Simulation summary

According to r2SCAN+rVV10, interstitial Ar in Mg3CdTe4 (P-43m) (an ordered alloy) has a Bader charge of the Ar atom (defect charge 0) of -0.17 e.

According to r2SCAN+rVV10, Ar at an interstitial site in stibnite Sb2S3 has a Bader charge of the Ar atom (defect charge 0) of -0.07 e and a Bader charge of the Ar atom (defect charge -2) of -0.07 e.

At the r2SCAN+rVV10 level, interstitial Ar in zinc-blende InSb (F-43m) shows a Bader charge of the Ar atom (defect charge 0) of -0.15 e.